We ran r2SCAN+rVV10 shifted to the HSE06 gap on Nb6ZrCl18 in R-3, #148 and found that its real part of the refractive index at 589 nm with the electric field perpendicular to c is 2.04 and its nc(589 nm) is 2.07.

When CaBa3Te4 in P2/c, #13 is calculated with r2SCAN+rVV10, the first-neighbor distance r(Ca–Te) is 3.29 Å and the first-neighbor distance r(Ba–Te) is 3.41 Å.

When Ti4GeSiC2 in P-6m2 is calculated with HSE, the theoretical energy gap is 0.00 eV.

When BaCo(SO4)2 in P-1 is calculated with r2SCAN+U, the electron effective mass along b is 35 mₑ.

When the 119Sn Mössbauer effect in Sn3Hf5S in P63/mcm, #193 is calculated with r²SCAN, the tin isomer shift referenced to SnO2 or CaSnO3 is 1.60 mm/s, the nuclear quadrupole splitting of Sn is -1.06 mm/s, the Vzz at the Sn nucleus is 12.2 ×10²¹ V/m² and the Sn-site field-gradient asymmetry parameter is 0.56.

We ran r²SCAN on Ga3Ni4Mn in R-3m, #166 and found that its Vzz at the Mn nucleus is 0.11 ×10²¹ V/m², its Mn-site field-gradient asymmetry parameter is 0.00, its magnitude of the Mn quadrupole coupling constant is 0.892 MHz and its highest nuclear quadrupole resonance frequency of manganese is 0.268 MHz.

We ran r²SCAN on SnGaCoLa2 in P4/mmm, #123 and found that its reflectance at 450 nm is 55 %, its reflectance at 550 nm is 50 %, its reflectance at 633 nm is 49 % and its reflectance at 650 nm is 49 %.

We ran r²SCAN on CuDyGe in P63mc, #186 and found that its plasma frequency is 2.18 eV, its Fermi-surface rms average of vF is 4.75 ×10⁵ m/s, its ρλ is 53.9 ×10⁻¹⁶ Ω m², its ħω_p,min is 1.38 eV, its maximum Drude plasma frequency is 2.49 eV and its figure of merit ρλ along the optimal transport axis is 42.8 ×10⁻¹⁶ Ω m².

When monoclinic TaLaO4 is calculated with HSE, the theoretical minimum direct energy gap is 5.16 eV, the theoretical fundamental gap including spin–orbit effects is 5.01 eV and the theoretical min. direct gap (incl. SOC) is 5.11 eV.

When Fe6Zn2C in P4/mmm is calculated with r²SCAN, the σ_abs/V for a small spherical nanoparticle in water at λ = 400–700 nm is 17 μm²/μm³ and the σ_abs/V for a small spherical nanoparticle in water at λ = 700–1350 nm is 5.0 μm²/μm³.

We ran r2SCAN+U on HfCr2Sr3O9 in C2, #5 and found that its average Bader charge of Sr is 1.63 e, its average Bader charge of Cr is 2.10 e, its average Bader charge of Hf is 2.63 e and its average Bader charge of O is -1.30 e.

We ran r2SCAN+rVV10 on CuYCs2Br6 in Fm-3m, #225 and found that its electron DOS effective mass is 1.0 mₑ, its conduction-band effective DOS at 300 K is 2.6e+19 per cm³, its energy separation between the two lowest conduction bands is 0.12 eV, its effective hole mass is 1.9 mₑ, its mh* (DOS) is 11 mₑ and its hole effective density of states (Nv) at 300 K is 9.5e+20 per cm³.

We ran r²SCAN on In2Ag2Cu in C2/c, #15 and found that its enthalpy of formation is 0.02 eV per atom.

When Ho2Te5 in Cmcm is calculated with r2SCAN+rVV10, the B0 is 52 GPa.

We ran r2SCAN+U on Ca2CrO4Cl in Pbcm and found that its first-neighbor distance r(Cr–O) is 1.69 Å, its first-neighbor distance r(Ca–O) is 2.37 Å and its first-neighbor distance r(Ca–Cl) is 2.81 Å.

When EuGeRuO6 in P312, #149 is calculated with r2SCAN shifted to the HSE06 gap, the real part of the refractive index at 589 nm with the electric field perpendicular to c is 2.57 and the nc(589 nm) is 2.69.

We ran r2SCAN+rVV10 on BiRbP2S6 in P21, #4 and found that its number of electrons in occupied 4p states per Rb atom is 6.0, its occupied Rb 4p band center relative to the valence band maximum is -9.55 eV, its number of electrons in occupied 6s states per Bi atom is 2.0, its occupied Bi 6s band center relative to the valence band maximum is -9.84 eV, its number of electrons in occupied 6p states per Bi atom is 2.1 and its number of electrons in occupied 3p states per P atom is 2.9.

When CoP2O7 in P-1 is calculated with r2SCAN+U shifted to the HSE06 gap, the RI at 589 nm (vibration direction 28° from b) is 2.31, the n(589 nm) at 23° from c is 2.50 and the refractive index at 589 nm in a direction 22° from the a axis is 2.66.

When CuAg2NaCl6 in P1, #1 is calculated with r²SCAN, the hole effective mass at 8 degrees from the crystallographic c direction is 1.4 mₑ, the valence-band hole effective mass at an angle of 11° to a is 3.5 mₑ and the hole mass 7° off the (010) normal is 11 mₑ.

When Pd6Fe in C2/m, #12 is calculated with r²SCAN, the shear modulus G is 61.2 GPa, the Young's modulus E is 165 GPa, the Poisson coefficient is 0.35, the crystal density is 11.3 g/cm³, the bulk modulus −V(∂P/∂V) is 185 GPa and the universal anisotropy factor AU is 1.3.

We ran r2SCAN+U on NiBiO3 in P-1, #2 and found that its single-crystal elastic constant C44 is 79.2 GPa, its single-crystal elastic constant C55 is 71.1 GPa, its single-crystal elastic constant C66 is 64.6 GPa, its single-crystal elastic constant C14 is -5.1 GPa, its single-crystal elastic constant C15 is -4.1 GPa and its single-crystal elastic constant C16 is -35.2 GPa.

We ran r2SCAN+rVV10 on Y3BiSe6 in P21/m and found that its theoretical minimum direct energy gap is 1.78 eV and its theoretical fundamental gap including spin–orbit effects is 1.18 eV.

We ran r²SCAN on GaHf in I41/amd, #141 and found that its plasma frequency is 3.56 eV, its Fermi-surface rms average of vF is 4.79 ×10⁵ m/s, its ρλ is 19.0 ×10⁻¹⁶ Ω m², its ħω_p,min is 2.50 eV, its maximum Drude plasma frequency is 3.98 eV and its figure of merit ρλ along the optimal transport axis is 15.0 ×10⁻¹⁶ Ω m².

When CuPt4La2Sb3 in P-4m2, #115 is calculated with r²SCAN, the Fermi-level density of states g(EF) in the presence of SOC is 0.39 per eV per atom.

When ZnMgCa in P-62m, #189 is calculated with r²SCAN, the Fermi-level density of states is 0.70 per eV per atom.

When CuPd3Sr2 in R-3m, #166 is calculated with r²SCAN, the theoretical energy gap is 0.00 eV.

We ran r2SCAN+U on CoSrNa2O4 in I-4, #82 and found that its me* (∥ ab) is 30 mₑ and its me* along c is 26 mₑ.

We ran r2SCAN+rVV10 on Y8GeTe3S3 in R-3m, #166 and found that its ρ × λ (worst axis) is 76.7 ×10⁻¹⁶ Ω m².

When Pd9Zr2La in P4/mmm, #123 is calculated with r²SCAN, the imaginary part of the interband dielectric function at 3 eV is 18 and the imaginary part of the interband dielectric function at 5 eV is 9.7.

When AlMoZr in Imma, #74 is calculated with r²SCAN, the N_4d(EF) of Zr in states/(eV·Zr atom) is 1.23, the N_4d(EF) of Mo in states/(eV·Mo atom) is 0.85 and the N_3p(EF) of Al in states/(eV·Al atom) is 0.18.

When Zn3Cu2Ce in P6/mmm, #191 is calculated with r²SCAN, the enthalpy of formation is -0.29 eV per atom.

When VRhKS3 in P21/m, #11 is calculated with r²SCAN, the electron effective mass along b is 3.2 mₑ, the electron effective mass at 7° from the normal to the ab plane is 3.8 mₑ and the electron effective mass along a direction 7° from [100] is 18 mₑ.